Computed values

gaseous SbPhCl2, name: dichloro(phenyl)antimony | G0W0@ωB97X-D3(BJ)//ωB97X-D3(BJ) (remark: not checked against measurements) | E$_B$ of occupied level 8 (numbered from the HOMO, degenerate levels grouped): 13.0 eV | E$_B$ of occupied level 9 (numbered from the HOMO, degenerate levels grouped): 13.3 eV | E$_B$ of occupied level 10 (numbered from the HOMO, degenerate levels grouped): 14.0 eV | E$_B$ of occupied level 11 (numbered from the HOMO, degenerate levels grouped): 14.9 eV | E$_B$ of occupied level 12 (numbered from the HOMO, degenerate levels grouped): 15.6 eV | E$_B$ of occupied level 13 (numbered from the HOMO, degenerate levels grouped): 17.1 eV
gaseous GaF3(NCMe), name: (acetonitrile)trifluorogallium | G0W0@ωB97X-D3(BJ)//ωB97X-D3(BJ) (remark: not checked against measurements) | E$_B$ of occupied level 8 (numbered from the HOMO, degenerate levels grouped): 19.6 eV | E$_B$ of occupied level 9 (numbered from the HOMO, degenerate levels grouped): 26.9 eV | E$_B$ of occupied level 10 (numbered from the HOMO, degenerate levels grouped): 27.1 eV | E$_B$ of occupied level 11 (numbered from the HOMO, degenerate levels grouped): 31.2 eV | E$_B$ of occupied level 12 (numbered from the HOMO, degenerate levels grouped): 35.1 eV
gaseous SeBr(NH2), name: amidobromoselenium | G0W0@ωB97X-D3(BJ)//ωB97X-D3(BJ) (remark: not checked against measurements) | E$_B$ of occupied level 8 (numbered from the HOMO, degenerate levels grouped): 21.3 eV | E$_B$ of occupied level 9 (numbered from the HOMO, degenerate levels grouped): 24.5 eV | E$_B$ of occupied level 10 (numbered from the HOMO, degenerate levels grouped): 28.4 eV
gaseous Si(SH)2, name: bis(sulfanyl)silicon | G0W0@ωB97X-D3(BJ)//ωB97X-D3(BJ) (remark: not checked against measurements) | E$_B$ of occupied level 8 (numbered from the HOMO, degenerate levels grouped): 22.5 eV | E$_B$ of occupied level 9 (numbered from the HOMO, degenerate levels grouped): 23.5 eV